DFT (PBE) predicts that the rhombohedral Co1 Rh1(112̄0) surface (space group R3̄m) (6.6 Å slab) has a nearest-neighbor distance averaged over all atoms of 2.497 Å, an extent of the slab's atomic coordinates along the surface normal of 5.177 Å and a shortest interatomic contact of 2.399 Å.